Task: estimate the DFT-PBEsol result for YNiSb (F-43m).
Answer: shear modulus (Hill average) 62.77 GPa, Young's modulus (Hill average) 156.3 GPa, elastic constant C11 210.2 GPa, elastic constant C12 48.01 GPa and elastic constant C44 52.83 GPa

Q: What does DFT (r2SCAN) give for Mn2Zr2CSi2 (I4/mmm) (remark: doubtful)?
A: The shear modulus (Hill average) is 94.84 GPa, the Young's modulus (Hill average) is 230.2 GPa, the elastic constant C11 is 276.4 GPa, the elastic constant C12 is 85.93 GPa, the elastic constant C13 is 39.57 GPa and the elastic constant C33 is 323.9 GPa.

Task: estimate the SevenNet-l3i5 (machine-learned potential) result for ZrCo3 (Pm-3m).
Answer: shear modulus (Hill average) 42.52 GPa, Young's modulus (Hill average) 118.2 GPa, elastic constant C11 215.6 GPa, elastic constant C12 162.0 GPa, elastic constant C44 57.93 GPa and Poisson's ratio (Hill average) 0.390

Q: What does PET-OMAD-S (machine-learned potential) give for In4Bi (P-3m1)?
A: The shear modulus (Hill average) is 6.52 GPa, the Young's modulus (Hill average) is 18.63 GPa, the energy relative to the C2/m structure is 21.15 meV/atom, the Poisson's ratio (Hill average) is 0.428, the longitudinal speed of sound in a polycrystal is 2.500 km/s and the transverse speed of sound in a polycrystal is 0.889 km/s.

Task: estimate the optPBE-vdW result for Ga2AsBi (I-42d).
Answer: shear modulus (Hill average) 27.11 GPa, Young's modulus (Hill average) 67.52 GPa, elastic constant C11 69.95 GPa, elastic constant C12 31.17 GPa, elastic constant C13 31.67 GPa and elastic constant C33 68.79 GPa

Task: estimate the PET-MAD-S 1.6 (machine-learned potential) result for Mg2ZrAu2Ga2 (R-3m).
Answer: shear modulus (Hill average) 47.97 GPa, Young's modulus (Hill average) 123.6 GPa, elastic constant C11 181.8 GPa, elastic constant C12 85.97 GPa, elastic constant C13 62.57 GPa and elastic constant C33 118.2 GPa

Q: What does PET-MAD-S 1.6 (machine-learned potential) give for Cu2ZnSnSe2Te2 (C2)?
A: The shear modulus (Hill average) is 23.06 GPa, the Young's modulus (Hill average) is 60.60 GPa, the Poisson's ratio (Hill average) is 0.314, the longitudinal speed of sound in a polycrystal is 3.826 km/s, the transverse speed of sound in a polycrystal is 1.991 km/s and the elastic Debye temperature is 224.3 K.

Task: estimate the rev-vdW-DF2 result for PbZnSe2 (Pmmn).
Answer: shear modulus (Hill average) 13.70 GPa, Young's modulus (Hill average) 35.40 GPa and Poisson's ratio (Hill average) 0.292

Q: What does EAM (force field) give for Co2Cu2Ni (P-1) (P-1-ordered, unlike-pair fraction 61%)?
A: The shear modulus (Hill average) is 67.31 GPa, the Young's modulus (Hill average) is 176.4 GPa, the highest zone-centre vibration of the computed cell is 306.6 cm⁻¹, the energy relative to the C2/m order is -1.503 meV/atom, the Poisson's ratio (Hill average) is 0.310 and the longitudinal speed of sound in a polycrystal is 5.242 km/s.

Q: What does MACE-MPA-0 (machine-learned potential) give for Ta2MnFeIr2Al2 (P-4m2)?
A: The shear modulus (Hill average) is 90.18 GPa, the Young's modulus (Hill average) is 240.0 GPa, the elastic constant C11 is 381.0 GPa, the elastic constant C12 is 126.6 GPa, the elastic constant C13 is 200.7 GPa and the elastic constant C33 is 311.2 GPa.

Task: estimate the DFT (LDA) result for In2MoO6 (I-42m).
Answer: shear modulus (Hill average) 45.99 GPa, Young's modulus (Hill average) 125.8 GPa, elastic constant C11 192.4 GPa, elastic constant C12 152.6 GPa and elastic constant C13 123.4 GPa

Task: estimate the PET-OMat-S (machine-learned potential) result for Sr2Co3O3S2 (Pbam) (remark: not the ground state).
Answer: shear modulus (Hill average) 42.75 GPa, Young's modulus (Hill average) 108.5 GPa, Poisson's ratio (Hill average) 0.270, longitudinal speed of sound in a polycrystal 5.140 km/s, transverse speed of sound in a polycrystal 2.887 km/s and elastic Debye temperature 387.6 K

Q: What does PET-OMat-S (machine-learned potential) give for HfCo2Ga (Pm-3m)?
A: The shear modulus (Hill average) is 65.03 GPa, the Young's modulus (Hill average) is 170.3 GPa, the highest zone-centre vibration of the computed cell is 218.2 cm⁻¹, the energy relative to the Fm-3m order is 92.88 meV/atom, the Poisson's ratio (Hill average) is 0.309 and the longitudinal speed of sound in a polycrystal is 4.641 km/s.

Q: What does PET-OMat-S (machine-learned potential) give for Sc3YN2 (P63/mmc)?
A: The shear modulus (Hill average) is 42.30 GPa, the Young's modulus (Hill average) is 109.5 GPa, the elastic constant C11 is 208.8 GPa, the elastic constant C12 is 72.16 GPa, the elastic constant C13 is 16.67 GPa and the elastic constant C33 is 182.3 GPa.

Q: What does PET-OMat-S+D3(BJ) (machine-learned potential) give for Sc4S2TeSeCl4 (Cm)?
A: The shear modulus (Hill average) is 15.36 GPa, the Young's modulus (Hill average) is 38.54 GPa and the Poisson's ratio (Hill average) is 0.254.

Q: What does PET-OMAD-S (machine-learned potential) give for Mg3PtPd8 (R-3m)?
A: The shear modulus (Hill average) is 40.43 GPa, the Young's modulus (Hill average) is 110.9 GPa, the elastic constant C11 is 216.7 GPa, the elastic constant C12 is 113.1 GPa, the elastic constant C13 is 94.63 GPa and the elastic constant C33 is 257.6 GPa.

Task: estimate the DFT (r2SCAN) result for HgMg2S2Se (P3m1).
Answer: shear modulus (Hill average) 17.59 GPa, Young's modulus (Hill average) 47.73 GPa, elastic constant C11 84.60 GPa, elastic constant C12 43.21 GPa and elastic constant C13 38.21 GPa

Q: What does rev-vdW-DF2 give for CdGeI4 (C2/m)?
A: The shear modulus (Hill average) is 8.60 GPa, the Young's modulus (Hill average) is 22.07 GPa and the Poisson's ratio (Hill average) is 0.283.

Task: estimate the DFT (r2SCAN) result for YGaCl6 (Fm-3m).
Answer: shear modulus (Hill average) 21.47 GPa, Young's modulus (Hill average) 55.63 GPa, elastic constant C11 104.8 GPa, elastic constant C12 15.69 GPa and elastic constant C44 12.54 GPa

Q: What does DFT-PBEsol give for MgB2Te4 (I4/m)?
A: The shear modulus (Hill average) is 15.55 GPa, the Young's modulus (Hill average) is 39.36 GPa, the elastic constant C11 is 42.82 GPa, the elastic constant C12 is 20.05 GPa, the elastic constant C13 is 7.67 GPa and the elastic constant C33 is 105.8 GPa.

Task: estimate the PET-OMat-S (machine-learned potential) result for V2Ir3Zn (P4/mmm).
Answer: shear modulus (Hill average) 99.24 GPa, Young's modulus (Hill average) 259.5 GPa, elastic constant C11 376.2 GPa, elastic constant C12 130.8 GPa, elastic constant C13 173.6 GPa and elastic constant C33 312.8 GPa

Task: estimate the MACE-MPA-0 (machine-learned potential) result for Co4Ga3Pb (R-3m).
Answer: shear modulus (Hill average) 36.81 GPa, Young's modulus (Hill average) 99.42 GPa, elastic constant C11 230.5 GPa, elastic constant C12 99.52 GPa, elastic constant C13 88.43 GPa and elastic constant C33 99.11 GPa

Q: What does rVV10 give for C6H9N3Te2 (P21)?
A: The shear modulus (Hill average) is 4.97 GPa, the Young's modulus (Hill average) is 12.73 GPa, the Poisson's ratio (Hill average) is 0.281 and the hole mass (harmonic mean over directions) is 2.979 m_e.

Task: estimate the PET-OMat-S (machine-learned potential) result for Ir2CoCuAl2 (P4mm).
Answer: shear modulus (Hill average) 100.7 GPa, Young's modulus (Hill average) 259.2 GPa, elastic constant C11 295.2 GPa, elastic constant C12 156.3 GPa, elastic constant C13 156.0 GPa and elastic constant C33 301.6 GPa